Simulation summary

compound & symmetry & case & method & distance from the Ni atom to its nearest neighbour, O (charge +2) [Å] & displacement of the Ni atom from the lattice site (charge +2) [Å] & distance from the Ni atom to its nearest neighbour, O (charge +1) [Å] & displacement of the Ni atom from the lattice site (charge +1) [Å] & distance from the Ni atom to its nearest neighbour, O (charge 0) [Å] & displacement of the Ni atom from the lattice site (charge 0) [Å] \\
\hline
Zn2SnO4 & P4122 & Ni on Sn's site & DD-RSH-CAM & 1.90 & 0.30 & 1.95 & 0.15 & 2.07 & 0.10 \\